Calculated properties

hydroxylated α-cristobalite SiO2(101) (single silanols, 4.9 OH/nm²), those unreacted O-H bonds that were held in place (6 per cell) around the step O-MoOCl3* + H2S → O-MoOCl2(SH)* + HCl (earlier: MoOCl4 binds at O-H and loses Cl as HCl), 1.6 nm² cell by finite-field PBEsol (remark: not checked against measurements; each bond is taken as a local mode) -> total IR int. of their str. modes (before step, out-of-plane E-field) 280 km/mol